Computed values

r²SCAN+rVV10//rev-vdW-DF2 predicts that the molybdenum film growth reaction Mo(CO)6(g) + 3 H2O2(g) → Mo(s) + 3 CO2(g) + 3 CO(g) + 3 H2O(g) (remark: this method missed its lab check, putting depositions too far uphill) has a reaction energy from total electronic energies of -7.87 eV, a reaction free energy ΔG(T = 200 °C, p_i = 1 bar for each gas) of -11.17 eV, a reaction free energy ΔG(T = 300 °C, p_i = 1 bar for each gas) of -11.82 eV and a reaction free energy ΔG(T = 400 °C, p_i = 1 bar for each gas) of -12.45 eV. r²SCAN+rVV10//rev-vdW-DF2 predicts that the reaction Ru(dmbd)(CO)3(g) + 17/2 O2(g) → Ru(s) + 6 CO2(g) + 3 CO(g) + 5 H2O(g) (dmbd: 2,3-dimethylbutadiene) (remark: this method missed its lab check, putting depositions too far uphill) has a reaction energy from total electronic energies of -31.72 eV, a reaction free energy ΔG(T = 200 °C, p_i = 1 bar for each gas) of -34.56 eV, a reaction free energy ΔG(T = 300 °C, p_i = 1 bar for each gas) of -35.16 eV and a reaction free energy ΔG(T = 400 °C, p_i = 1 bar for each gas) of -35.75 eV.